compound & system & functional & remark & Si-H bond length of the adsorbed species [Å] & Si-Cl bond length of the adsorbed species [Å] \\
\hline
SiH3Cl* on Si-terminated CoSi2(111) precovered by CH2CHCH2* at 6.3 nm⁻² & 1.12 nm² surface supercell & rev-vdW-DF2 & the surface itself rearranges; the search may have missed a lower arrangement of the layer & 1.49 & 2.07 \\